First-principles data

1. Mo(110)/wz-Al₀.₆₇Sc₀.₃₃N(0001)/Mo(110) heterostructure under short-circuit conditions, 8 cation planes thick, ordered alloy with zigzag chains of the rarer cation, bcc Mo strained to fit the film, abrupt single-domain model, with Ru in place of the metal of the electrode's first plane at its top interface, polarized away from the top interface, at the interface that the polarization points away from: r2SCAN+rVV10 (remark: not checked against measurements; an electrode reconstructed) areal density of Al(film)–Ru(electrode) contacts 14.5 per nm², minimum d(Al–Ru) across the interface (film Al, electrode Ru) 2.71 Å, avg. contact length, film Al to electrode Ru 2.93 Å